Computed values

Compound  Symmetry  System  Theory  Remark  Result  lab value
Mn2SnTiO6  R3  -  mBJ  -  calculated E<sub>gap</sub> 1.75 eV  -
Cs2ZnBr4  Pnma  +1.5% uniaxial strain along [010]  r2SCAN  -  effective mass of electrons 0.38 m_0  -
monoclinic Li<sub>4</sub>Nb<sub>3</sub>Mn<sub>3</sub>Te<sub>2</sub>O<sub>16</sub>  Cm  +2.4% uniaxial strain along [010], other dimensions held  PBE  not the ground state  effective mass of electrons 2.20 m_0  -
cubic Pt<sub>3</sub>Bi<sub>2</sub>Se<sub>2</sub>  I2<sub>1</sub>3  -  PBE  -  formation enthalpy -0.31 eV/atom  -
hexagonal WN  P6<sub>3</sub>mc  at 8 GPa  CHGNet 0.3.0 (machine-learned potential)  -  lowest zone-centre optic mode frequency (negative when imaginary) 34.58 cm-1  -
trigonal Nb<sub>3</sub>W<sub>2</sub>Mo  P3m1  +1.6% uniaxial strain along [11-20], other dimensions held  optB88-vdW  -  density of states within about 0.2 eV of the Fermi energy 0.634 states/eV per atom; energy relative to the unstrained structure 4.417 meV atom⁻¹; uniaxial stress (tension positive) 4.899 GPa  -
rhombohedral Zn<sub>3</sub>InAlO<sub>6</sub>  R3m  -  PBEsol  -  formation enthalpy -1.68 eV/atom  -
hexagonal ordered Cd<sub>0.5</sub>Zn<sub>0.5</sub>S  P6<sub>3</sub>mc  +2% biaxial strain in the (10-10) plane  MACE-MPA-0+D3(BJ) (machine-learned potential)  -  mean atomic volume 22.7 Å³ per atom  -
ordered PbS<sub>0.5</sub>Se<sub>0.5</sub>  -  ultrathin sheet  GLLB-SC  -  calculated E<sub>gap</sub> 2.38 eV  -
rhombohedral Ga<sub>4</sub>NPAs<sub>2</sub>  R3m  -  r2SCAN  -  mean atomic volume 19.2 Å³ per atom  -
monoclinic TiMo<sub>3</sub>N<sub>4</sub>  P2/m  -2.4% biaxial strain in the (100) plane, other dimensions held  r2SCAN  -  density of states within about 0.2 eV of the Fermi energy 0.406 states/eV per atom; energy relative to the unstrained structure 33.91 meV atom⁻¹; avg. in-plane stress (+ = tension) -23.80 GPa  -
KCr2As2  I4/mmm  -  PBE  -  density of states within about 0.2 eV of the Fermi energy 0.434 states/eV per atom; spin polarization near the Fermi level -34.09 %; largest local magnetic moment (spin contribution) 2.410 μB  -
orthorhombic YNiGe  Pnma  -  PBE  -  largest local magnetic moment (spin contribution) 0.000 μB  -
cubic CdS  F-43m  on the lattice of CdSe  RPBE  -  calculated E<sub>gap</sub> 0.83 eV  unstrained CdS (greenockite, P63mc): band gap = 2.4 eV
rhombohedral Ti<sub>3</sub>Mo<sub>3</sub>Co<sub>7</sub>  R3m  -0.75% biaxial strain in the (11-20) plane  PET-OMAD-S (machine-learned potential)  -  energy relative to the unstrained structure 1.776 meV atom⁻¹; avg. in-plane stress (+ = tension) -3.148 GPa  -
orthorhombic NbNBr  Cmmm  -  PBE  -  formation enthalpy -0.59 eV/atom  -